Ta3W4Mo [P4/mmm], Zr substituting for Ta (site 2 of 2), 1 in 12 | r2SCAN | energy of substitution 0.92 eV
WMo3Se3Te5 [P1], Sb_{Te} (site 2 of 5), 1 out of 10 | PET-OMat-S (machine-learned potential) (remark: doubtful: it includes the strain energy of another functional's geometry) | energy of substitution 0.83 eV
V11Ru [C2/m], W substituting for V (site 1 of 5), 1 in 22 | OFR2 (remark: doubtful: it includes the strain energy of another functional's geometry) | energy of substitution -0.07 eV
rock-salt YN, Zr_{Y}, 1 out of 27 | PET-OMat-S (machine-learned potential) | energy of substitution -0.53 eV
Pd7SnGe2 [Fmmm], Ag_{Pd} (11-fold site), 1 out of 21 | r2SCAN | energy of substitution 1.04 eV
andalusite (Al2SiO5), Ge_{Si}, 1 out of 4 | PBEsol | energy of substitution 3.55 eV
Ba3Ti2PbO9 [P-3m1], N_{O} (next to 2 Ti), 1 out of 18 | r2SCAN (remark: doubtful: it includes the strain energy of another functional's geometry) | energy of substitution 5.27 eV
Hg2GeSiAs4 [I-4], Ag_{Hg} (site 1 of 2), 1 out of 8 | PET-OMAD-S+D3(BJ) (machine-learned potential) | energy of substitution 0.30 eV
Ca2Cu3ZnGa4 [P-4m2], Ge_{Ga} (site 3 of 3), 1 out of 16 | PBEsol | energy of substitution -0.36 eV
zircon-type LuVO4 [I41/amd], P_{O}, 1 out of 24 | PBEsol | energy of substitution 6.93 eV
Hf2GeSb [P63/mmc], Bi_{Ge}, 1 out of 8 | HSE06 | energy of substitution 1.47 eV
B2 VRu [Pm-3m], Cu_{V}, 1 out of 16 | PBEsol | energy of substitution -0.34 eV
Ba2CaPt7Al2 [C2/m], Cd_{Al}, 1 out of 6 | SG4 (remark: doubtful: it includes the strain energy of another functional's geometry) | energy of substitution 2.13 eV
LaAg5 [P6/mmm], Pt substituting for Ag (6-fold site), 1 in 30 | HSE06 (remark: doubtful) | energy of substitution -1.25 eV
Cr3Si-type Mo3Sn, Bi_{Sn}, 1 out of 8 | r2SCAN | energy of substitution 1.79 eV
SrTiIr [P4/nmm], substitutional vanadium on the Ti site, 1 out of 8 | PBEsol | energy of substitution 0.86 eV